First-principles data

## ordered Hf0.5Ti0.5N (space group R-3m), manganese interstitial
GGA-PBEsol results
binding energy of one added Mn atom: -5.13 eV
volume that one added Mn atom takes up: 17.0 Å³
change of the cell's net moment with one Mn atom added: 0.00 μB

## Zr2GeN (space group P6_3/mmc), manganese interstitial
r²SCAN results
remark: with the framework broken
binding energy of one added Mn atom: -0.81 eV

## Hg2Cd2ZnTe5 (space group I-4m2), interstitial Mn
r²SCAN+rVV10 results
remark: with one Hg atom pushed out of its site, may include the filling of a band, with the framework broken
binding energy of one added Mn atom: -0.54 eV